First-principles data

* interstitial hydrogen in amorphous indium gallium zinc oxide (In:Ga:Zn = 2:1:3), mean over 3 sites with 1×In + 1×Zn around each: HSE06 hybrid DFT (remark: a learned potential made the glass; not checked against measurements; in r2SCAN it would probably ionise first at some sites) min. hopping barrier (single hop), H moving among metals, charge state -1 0.63 eV
* interstitial hydrogen in amorphous indium gallium zinc oxide (In:Ga:Zn = 1:4:1), 7-site average, 2 Ga around the site: HSE06 hybrid DFT (remark: a learned potential made the glass; not checked against measurements; in r2SCAN it would probably ionise first at some sites) min. hopping barrier (single hop), H moving among metals, charge state -1 0.84 eV
* an O vacancy holding one H in amorphous In-Ga oxide (In:Ga = 1:5), mean over sites: HISS (remark: a learned potential made the glass; not checked against measurements) min. hopping barrier (single hop), H moving among metals, charge state +1 1.61 eV, lowest single-hop barrier from metal-bound H to hydroxyl, charge state +1 1.59 eV
* two H trapped at one O vacancy in amorphous Ga–Zn–O with an Ga:Zn cation ratio of 5:1, mean of the values at the individual sites: HISS (remark: a learned potential made the glass; not checked against measurements) min. hopping barrier (single hop), H moving among metals, charge state 0 0.94 eV, lowest single-step Ea (2 M–H → M–H + O–H, q = 0) 1.65 eV, minimum elementary-step reaction barrier from two metal-coordinated H to H2 (defect charge 0) 1.67 eV